formula, space group, method, result
PdPt5Cu2 intermetallic, "I4/mmm, no. 139", r²SCAN, a 5.457 Å; c lattice constant 7.716 Å; mass density 17.47 g/cm^3; average nearest-neighbour interatomic distance 2.728 Å
niobium tin platinum sulfide (NbSn2PtS8), "P2/m, no. 10", r2SCAN+D3(BJ), a 5.752 Å; b 7.160 Å; c lattice constant 6.316 Å; mass density 4.992 g/cm^3; average nearest-neighbour interatomic distance 2.453 Å; β (conventional cell) 90.24 °